Computed values

## cubic ScAl [Pm$\bar{3}$m], V$_{Al}$ defect
PBEsol results
remark: the same calculation in r2SCAN missed its lab check on diffusion in compounds
effective defect formation energy in the stoichiometric compound at 300 °C: 1.09 eV